Simulation summary

BaMgPt2O6 [C2/m, No. 12], temperature: 300; HSE06; lattice thermal cond. κ_latt ∥ c (T = 300 K, HSE06, Boltzmann eq.) 5.23 W/m-K
Cs2SnBrCl5 [I4mm, No. 107]; r2SCAN; total magnetic moment per atom 0.00 μ_B/atom
TlBaLaSi3O9 [Cc], (10-1) surface; r2SCAN (remark: may be polar); surface energy per unit area 0.81 J/m2
Ta4WRu [Cmmm, No. 65]; r²SCAN, from the Fermi surface; ⟨ħω_p⟩ 5.31 eV
brannerite-type CdV2O6; r²SCAN+U; G 46 GPa; E 116 GPa
Pd2Be17 [P-6m2, No. 187]; r2SCAN; ΔEf -0.11 eV per atom
Nd3Th [Pm-3m, No. 221]; r²SCAN+rVV10; ΔEf 0.06 eV per atom
AgBi2Cu3O7 [P2/m, No. 10]; HSE06; ΔEf -0.62 eV per atom
YOF [P4/n, No. 85], (111) surface; r2SCAN; surface energy per unit area 1.01 J/m2
TiNb2MoC4 [R-3m, No. 166]; r2SCAN; ΔEf -0.54 eV per atom
Na4Pd2O [I4/mmm, No. 139], (101) surface; r2SCAN; surface energy per unit area 0.46 J/m2
TlPb2 [P-3m1, No. 164]; PBEsol; B0 43 GPa
Ca5Bi2O5 [P4/mmm, No. 123]; r2SCAN; variation of reflectance R with polarisation at 633 nm 58 points
LiInGaAsTe2 [Imm2, No. 44]; r²SCAN+rVV10; ΔEf -0.59 eV per atom
MgNi2O4 [P4122]; r²SCAN+U; B0 181 GPa
MgAl [P-6m2, No. 187]; r2SCAN; ρ 2.25 g/cm³; cohesive energy Ec 2.59 eV per atom; electronic DOS g(EF) 0.418 per eV per atom
WOF4 [I4, No. 79]; r²SCAN+rVV10; ΔEf -2.81 eV per atom; vs measured: WOF4 (monoclinic, C2/m): formation enthalpy -1394.5 kJ/mol (298 K)
Ta2VO6 [P42/mnm]; HSE06, on the structure from r²SCAN+U, of the electrons alone, at long wavelengths; index of refraction calculated with HSE06 2.356; Δn (HSE06) 0.227
Pd2Si [P-62m, No. 189]; r2SCAN; B0 192 GPa
Tl3PbZrSe4I [P4_1, No. 76]; r²SCAN+rVV10; V/N 30.7 A^3/atom
LiGaGe2Si5As2 [P3m1, No. 156]; r²SCAN+rVV10; ΔEf -0.15 eV per atom
LiLuSi [F-43m]; r2SCAN; V/N 18.6 A^3/atom
La2GaGe2 [C2/m, No. 12]; r2SCAN; V/N 25.3 A^3/atom
Hf3Ti2SnB8 [P3m1]; r2SCAN; ρ(300 K) for 8 nm × 8 nm wire from r2SCAN 26.1 μΩ·cm
ScHf3Be4Ge4 [P-3m1]; phonons alone in r²SCAN, at 300 K; electron mean free path λ at room temperature (r2SCAN) 12.6 nm
CuScTiBSe2 [P3m1, No. 156]; r2SCAN; G 41 GPa; E 109 GPa
ordered Rb0.25K0.75TaO3 [Im-3m, No. 229]; a fit to the RPA's screening (on r²SCAN's bands); inverse range of the dielectric screening 1.40 Å⁻¹
ordered Sr4BeGe0.5Si2.5B2O14 [P1, No. 1]; G0W0 with spin-orbit coupling; calculated E_gap 7.93 eV
Ta3O7F [Cmmm, No. 65]; r2SCAN; ρ 8.44 g/cm³; signed distance to the hull of all other phases (positive above) -1 meV/atom; cohesive energy Ec 7.22 eV per atom
TlNbO2F2 [Pc, No. 7]; r²SCAN+rVV10; signed distance to the hull of all other phases (positive above) -7 meV/atom
NaBiSe2 [R-3m], (10-14) surface; r2SCAN; E_vac − E_VBM 5.04 eV
HfZr2Pd [P4mm, No. 99]; r2SCAN; total magnetic moment per atom 0.00 μ_B/atom